First-principles data

Crystal & Symmetry & Case & Method & Result \\
\hline
RuCo3Si8 & R-3m & - & SevenNet-0 (machine-learned potential) & modulus of rigidity (Hill average) 13.00 GPa; E_Hill 37.98 GPa; elastic tensor component C11 172.5 GPa; elastic tensor component C12 144.8 GPa; elastic tensor component C13 156.2 GPa; elastic tensor component C33 221.7 GPa \\
chalcopyrite AgAlS2 & I-42d & - & PET-OMAD-S (machine-learned potential) & modulus of rigidity (Hill average) 18.58 GPa; E_Hill 51.29 GPa; elastic tensor component C11 90.10 GPa; elastic tensor component C12 65.94 GPa; elastic tensor component C13 61.66 GPa; elastic tensor component C33 84.57 GPa \\
Hg₃SeTe₂ & P3m1, trigonal & cell parameters taken from Cd₃SeTe₂ & PET-OMAD-S (machine-learned potential) & modulus of rigidity (Hill average) 11.38 GPa; E_Hill 31.55 GPa; elastic tensor component C11 66.80 GPa; elastic tensor component C12 38.23 GPa; elastic tensor component C13 33.67 GPa; elastic tensor component C33 71.52 GPa \\
Hf5NbN6 & C2/m & - & PET-OMat-S (machine-learned potential) & modulus of rigidity (Hill average) 127.2 GPa; E_Hill 328.0 GPa; Voigt-Reuss-Hill Poisson ratio ν_VRH 0.290; longitudinal wave velocity of the polycrystalline aggregate 5.798 km/s; polycrystalline transverse sound velocity 3.154 km/s; Debye temperature from elastic wave velocities 463.1 K \\